DFT results

| Formula | Space group | Method | Calculated band gap with SOC [eV] |
|---|---|---|---|
| Pt12AlSn3 | P4/mmm | r²SCAN | 0.00 |